Computed values

Calculations on CuInSe2(101) on top of hexagonal CdS(10-10) with r²SCAN+rVV10 yield a work of separation of 0.625 J/m², a shortest film–substrate distance of 2.56 Å and an interfacial dipole shift of 0.0681 eV.
With r²SCAN+rVV10, we obtain for Pm-3m SrZrO3(110) on F-43m GaAs(110) a work of separation of 1.36 J/m², a shortest film–substrate distance of 1.89 Å and an interfacial dipole shift of -0.981 eV.
Calculations on SnSe2(0001) on top of hexagonal MoTe2(0001) with r²SCAN+rVV10 yield a work of separation of 0.266 J/m², a shortest film–substrate distance of 3.59 Å and an interfacial dipole shift of 0.653 eV.
Calculations on LaB6(111) on top of Se(10-10) with r²SCAN+rVV10 (remark: this method failed a lab check: work of separation) yield a work of separation of 0.895 J/m².
Calculations on MoSi2(110) on top of BeTe(110) with r²SCAN+rVV10 (remark: this method failed a lab check: work of separation) yield a work of separation of 0.924 J/m².
With r²SCAN+rVV10, we obtain for Ni3P(110) on top of AgI(100) (remark: this method failed a lab check: work of separation) a work of separation of 0.926 J/m².
With r²SCAN+rVV10, we obtain for Li2S(111) on top of Ca5P3O12F(11-20) a work of separation of 0.809 J/m², a shortest film–substrate distance of 1.89 Å and an interfacial dipole shift of 0.521 eV.
Calculations on TaNi3(010) on top of BAs(100), fit 2 with r²SCAN+rVV10 (remark: this method failed a lab check: work of separation) yield a work of separation of 3.49 J/m².
With r²SCAN+rVV10, we obtain for SrF2(111) on top of RbNdO2(0001) a work of separation of 0.153 J/m², a shortest film–substrate distance of 3.00 Å and an interfacial dipole shift of 0.371 eV.
Calculations on RuS2(100) on top of FeP2(101) with r²SCAN+rVV10 yield a work of separation of 2.96 J/m², a shortest film–substrate distance of 2.16 Å and an interfacial dipole shift of -0.324 eV.
Calculations on AlGaN2(110) [wurtzite (10-10)] on top of Cu2HgSiS4(110), fit 2 with r²SCAN+rVV10 yield a work of separation of 0.883 J/m², a shortest film–substrate distance of 1.95 Å and an interfacial dipole shift of 0.0520 eV.
Calculations on P-3m1 TiS2(0001) on R-3c InF3(01-12) with r²SCAN+rVV10 yield a work of separation of 0.274 J/m², a shortest film–substrate distance of 2.98 Å and an interfacial dipole shift of -0.151 eV.
Calculations on MgAg(110) on top of CdF2(111) with r²SCAN+rVV10 (remark: this method failed a lab check: work of separation) yield a work of separation of 1.45 J/m².
With r²SCAN+rVV10, we obtain for CaF2(110) on top of Ca3WO6(001) a work of separation of 1.03 J/m², a shortest film–substrate distance of 2.21 Å and an interfacial dipole shift of -0.206 eV.
With r²SCAN+rVV10, we obtain for Sr(0001) on top of ScAl3(111) a work of separation of 1.54 J/m², a shortest film–substrate distance of 3.13 Å and a contact potential difference (CPD) of -1.65 eV.
With r²SCAN+rVV10, we obtain for Fd-3m Si(100) on R-3 CaPtF6(11-20) a work of separation of 4.03 J/m², a shortest film–substrate distance of 1.60 Å and an interfacial dipole shift of -0.907 eV.
With r²SCAN+rVV10, we obtain for CuCl(110) on top of Y3TaO7(100), fit 2 a work of separation of 0.717 J/m², a shortest film–substrate distance of 1.83 Å and an interfacial dipole shift of 1.77 eV.
With r²SCAN+rVV10, we obtain for Hf(10-10) on top of AlN(10-10) (remark: this method failed a lab check: work of separation) a work of separation of 4.06 J/m².
With r²SCAN+rVV10, we obtain for hexagonal GaN(11-20) on top of BiGaO3(001) a work of separation of 2.03 J/m², a shortest film–substrate distance of 1.88 Å and an interfacial dipole shift of -0.149 eV.
With r²SCAN+rVV10, we obtain for MgBr2(0001) on top of SnSe(100) (Pnma) a work of separation of 0.218 J/m², a shortest film–substrate distance of 3.65 Å and an interfacial dipole shift of -0.118 eV.
Calculations on GdGaO3(001) on top of Si(110) with r²SCAN+rVV10 yield a work of separation of 2.08 J/m², a shortest film–substrate distance of 1.77 Å and an interfacial dipole shift of -1.85 eV.
With r²SCAN+rVV10, we obtain for LiBr(100) on top of SrMg2As2(0001) a work of separation of 0.467 J/m², a shortest film–substrate distance of 2.68 Å and an interfacial dipole shift of -0.231 eV.
Calculations on LiF(100) on top of CuSbS2(001) with r²SCAN+rVV10 yield a work of separation of 0.227 J/m², a shortest film–substrate distance of 3.12 Å and an interfacial dipole shift of -0.264 eV.
Calculations on RuO2(110) on top of TaSi2(10-10) with r²SCAN+rVV10 yield a work of separation of 3.77 J/m², a shortest film–substrate distance of 1.67 Å and a contact potential difference (CPD) of 1.68 eV.